DFT results

r2SCAN meta-GGA predicts that La3AsO3 [C2/m] has a u<sub>rms</sub>(O) along a at 298 K of 0.100 Å, an rms vibrational amplitude of O in the b direction at 298 K of 0.088 Å and a 298 K rms displacement ⟨u_c²⟩^(1/2) of oxygen atoms of 0.102 Å.
r2SCAN meta-GGA gives YSiBO5 [P31] a 298 K rms displacement ⟨u_c²⟩^(1/2) of oxygen atoms of 0.076 Å and a u<sub>rms</sub> of O perpendicular to c at 298 K of 0.081 Å.
r²SCAN+rVV10 gives Ba<sub>3</sub>As<sub>2</sub>P [P-62m, hexagonal] a 298 K rms displacement ⟨u_c²⟩^(1/2) of barium atoms of 0.108 Å, a u<sub>rms</sub> of Ba perpendicular to c at 298 K of 0.107 Å, a 298 K rms displacement ⟨u_c²⟩^(1/2) of arsenic atoms of 0.106 Å, a u<sub>rms</sub> of As perpendicular to c at 298 K of 0.116 Å, a 298 K rms displacement ⟨u_c²⟩^(1/2) of phosphorus atoms of 0.101 Å and a u<sub>rms</sub> of P perpendicular to c at 298 K of 0.122 Å.
r²SCAN+U gives Fe2TiO5 [C2/c] a u<sub>rms</sub>(Fe) along a at 298 K of 0.064 Å, an rms vibrational amplitude of Fe in the b direction at 298 K of 0.068 Å, a 298 K rms displacement ⟨u_c²⟩^(1/2) of iron atoms of 0.070 Å, a u<sub>rms</sub>(Ti) along a at 298 K of 0.076 Å, an rms vibrational amplitude of Ti in the b direction at 298 K of 0.064 Å and a 298 K rms displacement ⟨u_c²⟩^(1/2) of titanium atoms of 0.079 Å.
r²SCAN+U gives CoZnSr<sub>3</sub>O<sub>6</sub> [C2/c, monoclinic] a u<sub>rms</sub>(Sr) along a at 298 K of 0.075 Å, an rms vibrational amplitude of Sr in the b direction at 298 K of 0.073 Å, a 298 K rms displacement ⟨u_c²⟩^(1/2) of strontium atoms of 0.075 Å, a u<sub>rms</sub>(Zn) along a at 298 K of 0.073 Å, an rms vibrational amplitude of Zn in the b direction at 298 K of 0.092 Å and a 298 K rms displacement ⟨u_c²⟩^(1/2) of zinc atoms of 0.088 Å.
r2SCAN meta-GGA predicts that EuTaO4 [C2/c] has a u<sub>rms</sub>(Eu) along a at 298 K of 0.063 Å, an rms vibrational amplitude of Eu in the b direction at 298 K of 0.064 Å, a 298 K rms displacement ⟨u_c²⟩^(1/2) of europium atoms of 0.065 Å, a u<sub>rms</sub>(Ta) along a at 298 K of 0.059 Å, an rms vibrational amplitude of Ta in the b direction at 298 K of 0.064 Å and a 298 K rms displacement ⟨u_c²⟩^(1/2) of tantalum atoms of 0.054 Å.
r2SCAN meta-GGA gives CaZn2Si2O7·H2O [Aea2] a u<sub>rms</sub>(H) along a at 298 K of 0.179 Å, an rms vibrational amplitude of H in the b direction at 298 K of 0.174 Å, a 298 K rms displacement ⟨u_c²⟩^(1/2) of hydrogen atoms of 0.150 Å, a u<sub>rms</sub>(Si) along a at 298 K of 0.071 Å, an rms vibrational amplitude of Si in the b direction at 298 K of 0.075 Å and a 298 K rms displacement ⟨u_c²⟩^(1/2) of silicon atoms of 0.070 Å.
r2SCAN meta-GGA gives AgMnSnS4 [Imma] a u<sub>rms</sub>(Sn) along a at 298 K of 0.103 Å, an rms vibrational amplitude of Sn in the b direction at 298 K of 0.085 Å, a 298 K rms displacement ⟨u_c²⟩^(1/2) of tin atoms of 0.104 Å, a u<sub>rms</sub>(S) along a at 298 K of 0.096 Å, an rms vibrational amplitude of S in the b direction at 298 K of 0.094 Å and a 298 K rms displacement ⟨u_c²⟩^(1/2) of sulfur atoms of 0.104 Å.
r2SCAN meta-GGA gives wolframite-type scandium tantalate a u<sub>rms</sub>(Sc) along a at 298 K of 0.066 Å, an rms vibrational amplitude of Sc in the b direction at 298 K of 0.072 Å, a 298 K rms displacement ⟨u_c²⟩^(1/2) of scandium atoms of 0.067 Å, a u<sub>rms</sub>(Ta) along a at 298 K of 0.060 Å, an rms vibrational amplitude of Ta in the b direction at 298 K of 0.058 Å and a 298 K rms displacement ⟨u_c²⟩^(1/2) of tantalum atoms of 0.056 Å.
r2SCAN meta-GGA predicts that SnRhAgS<sub>4</sub> [Imma, orthorhombic] has a u<sub>rms</sub>(Ag) along a at 298 K of 0.121 Å, an rms vibrational amplitude of Ag in the b direction at 298 K of 0.114 Å, a 298 K rms displacement ⟨u_c²⟩^(1/2) of silver atoms of 0.118 Å, a u<sub>rms</sub>(Rh) along a at 298 K of 0.067 Å, an rms vibrational amplitude of Rh in the b direction at 298 K of 0.071 Å and a 298 K rms displacement ⟨u_c²⟩^(1/2) of rhodium atoms of 0.068 Å.
r2SCAN meta-GGA predicts that SnLaSbO₆ [P312] has a 298 K rms displacement ⟨u_c²⟩^(1/2) of lanthanum atoms of 0.066 Å, a u<sub>rms</sub> of La perpendicular to c at 298 K of 0.083 Å, a 298 K rms displacement ⟨u_c²⟩^(1/2) of tin atoms of 0.076 Å, a u<sub>rms</sub> of Sn perpendicular to c at 298 K of 0.060 Å, a 298 K rms displacement ⟨u_c²⟩^(1/2) of antimony atoms of 0.071 Å and a u<sub>rms</sub> of Sb perpendicular to c at 298 K of 0.058 Å.
r²SCAN+rVV10 gives Ba<sub>3</sub>SbBO<sub>3</sub> [P6<sub>3</sub>/mmc, hexagonal] a 298 K rms displacement ⟨u_c²⟩^(1/2) of oxygen atoms of 0.132 Å and a u<sub>rms</sub> of O perpendicular to c at 298 K of 0.088 Å.
r²SCAN+rVV10 predicts that CaSr<sub>2</sub>Se<sub>3</sub> [Immm, orthorhombic] has a u<sub>rms</sub>(Sr) along a at 298 K of 0.093 Å, an rms vibrational amplitude of Sr in the b direction at 298 K of 0.092 Å, a 298 K rms displacement ⟨u_c²⟩^(1/2) of strontium atoms of 0.095 Å, a u<sub>rms</sub>(Ca) along a at 298 K of 0.098 Å, an rms vibrational amplitude of Ca in the b direction at 298 K of 0.108 Å and a 298 K rms displacement ⟨u_c²⟩^(1/2) of calcium atoms of 0.097 Å.
r²SCAN+rVV10 gives InBaP [Pnma, orthorhombic] a u<sub>rms</sub>(P) along a at 298 K of 0.094 Å, an rms vibrational amplitude of P in the b direction at 298 K of 0.119 Å and a 298 K rms displacement ⟨u_c²⟩^(1/2) of phosphorus atoms of 0.096 Å.
r2SCAN meta-GGA gives CuBiSrS<sub>3</sub> [P2<sub>1</sub>/m, monoclinic] a u<sub>rms</sub>(Cu) along a at 298 K of 0.144 Å, an rms vibrational amplitude of Cu in the b direction at 298 K of 0.147 Å, a 298 K rms displacement ⟨u_c²⟩^(1/2) of copper atoms of 0.128 Å, a u<sub>rms</sub>(S) along a at 298 K of 0.105 Å, an rms vibrational amplitude of S in the b direction at 298 K of 0.096 Å and a 298 K rms displacement ⟨u_c²⟩^(1/2) of sulfur atoms of 0.105 Å.
r²SCAN+rVV10 gives MgSr<sub>2</sub>SbAs [Cmc2<sub>1</sub>, orthorhombic] a u<sub>rms</sub>(Sr) along a at 298 K of 0.101 Å, an rms vibrational amplitude of Sr in the b direction at 298 K of 0.113 Å, a 298 K rms displacement ⟨u_c²⟩^(1/2) of strontium atoms of 0.110 Å, a u<sub>rms</sub>(Mg) along a at 298 K of 0.099 Å, an rms vibrational amplitude of Mg in the b direction at 298 K of 0.107 Å and a 298 K rms displacement ⟨u_c²⟩^(1/2) of magnesium atoms of 0.112 Å.
r2SCAN meta-GGA gives YHf3N4 [P63/mmc] a 298 K rms displacement ⟨u_c²⟩^(1/2) of yttrium atoms of 0.054 Å, a u<sub>rms</sub> of Y perpendicular to c at 298 K of 0.051 Å, a 298 K rms displacement ⟨u_c²⟩^(1/2) of hafnium atoms of 0.053 Å, a u<sub>rms</sub> of Hf perpendicular to c at 298 K of 0.054 Å, a 298 K rms displacement ⟨u_c²⟩^(1/2) of nitrogen atoms of 0.061 Å and a u<sub>rms</sub> of N perpendicular to c at 298 K of 0.062 Å.
r²SCAN+rVV10 predicts that C<sub>10</sub>H<sub>8</sub>CdN<sub>2</sub>O<sub>2</sub>S<sub>2</sub> [P2<sub>1</sub>/c, monoclinic] has a u<sub>rms</sub>(N) along a at 298 K of 0.126 Å, an rms vibrational amplitude of N in the b direction at 298 K of 0.134 Å, a 298 K rms displacement ⟨u_c²⟩^(1/2) of nitrogen atoms of 0.126 Å, a u<sub>rms</sub>(H) along a at 298 K of 0.191 Å, an rms vibrational amplitude of H in the b direction at 298 K of 0.230 Å and a 298 K rms displacement ⟨u_c²⟩^(1/2) of hydrogen atoms of 0.201 Å.
r2SCAN meta-GGA gives MgGaON [Pca21] a u<sub>rms</sub>(O) along a at 298 K of 0.072 Å, an rms vibrational amplitude of O in the b direction at 298 K of 0.069 Å, a 298 K rms displacement ⟨u_c²⟩^(1/2) of oxygen atoms of 0.076 Å, a u<sub>rms</sub>(N) along a at 298 K of 0.066 Å, an rms vibrational amplitude of N in the b direction at 298 K of 0.072 Å and a 298 K rms displacement ⟨u_c²⟩^(1/2) of nitrogen atoms of 0.065 Å.
r2SCAN meta-GGA gives CaSnB<sub>2</sub>O<sub>6</sub> [R-3, rhombohedral] a 298 K rms displacement ⟨u_c²⟩^(1/2) of calcium atoms of 0.075 Å, a u<sub>rms</sub> of Ca perpendicular to c at 298 K of 0.082 Å, a 298 K rms displacement ⟨u_c²⟩^(1/2) of tin atoms of 0.068 Å, a u<sub>rms</sub> of Sn perpendicular to c at 298 K of 0.058 Å, a 298 K rms displacement ⟨u_c²⟩^(1/2) of boron atoms of 0.080 Å and a u<sub>rms</sub> of B perpendicular to c at 298 K of 0.067 Å.
r²SCAN+rVV10 predicts that rubidium trisulfide (Rb<sub>2</sub>S<sub>3</sub>) [Cmc2<sub>1</sub>, orthorhombic] has a u<sub>rms</sub>(Rb) along a at 298 K of 0.164 Å, an rms vibrational amplitude of Rb in the b direction at 298 K of 0.147 Å, a 298 K rms displacement ⟨u_c²⟩^(1/2) of rubidium atoms of 0.162 Å, a u<sub>rms</sub>(S) along a at 298 K of 0.140 Å, an rms vibrational amplitude of S in the b direction at 298 K of 0.155 Å and a 298 K rms displacement ⟨u_c²⟩^(1/2) of sulfur atoms of 0.156 Å.
r²SCAN+U gives CrSc<sub>3</sub>O<sub>6</sub> [R-3, rhombohedral] a 298 K rms displacement ⟨u_c²⟩^(1/2) of scandium atoms of 0.062 Å, a u<sub>rms</sub> of Sc perpendicular to c at 298 K of 0.059 Å, a 298 K rms displacement ⟨u_c²⟩^(1/2) of chromium atoms of 0.057 Å, a u<sub>rms</sub> of Cr perpendicular to c at 298 K of 0.054 Å, a 298 K rms displacement ⟨u_c²⟩^(1/2) of oxygen atoms of 0.072 Å and a u<sub>rms</sub> of O perpendicular to c at 298 K of 0.068 Å.
r2SCAN meta-GGA gives PdGeF<sub>6</sub> [R-3, rhombohedral] a 298 K rms displacement ⟨u_c²⟩^(1/2) of palladium atoms of 0.084 Å, a u<sub>rms</sub> of Pd perpendicular to c at 298 K of 0.085 Å, a 298 K rms displacement ⟨u_c²⟩^(1/2) of germanium atoms of 0.076 Å, a u<sub>rms</sub> of Ge perpendicular to c at 298 K of 0.080 Å, a 298 K rms displacement ⟨u_c²⟩^(1/2) of fluorine atoms of 0.116 Å and a u<sub>rms</sub> of F perpendicular to c at 298 K of 0.110 Å.
r2SCAN meta-GGA gives Ba3SrSi2 [Pmc21] a u<sub>rms</sub>(Ba) along a at 298 K of 0.136 Å, an rms vibrational amplitude of Ba in the b direction at 298 K of 0.131 Å, a 298 K rms displacement ⟨u_c²⟩^(1/2) of barium atoms of 0.150 Å, a u<sub>rms</sub>(Sr) along a at 298 K of 0.181 Å, an rms vibrational amplitude of Sr in the b direction at 298 K of 0.149 Å and a 298 K rms displacement ⟨u_c²⟩^(1/2) of strontium atoms of 0.142 Å.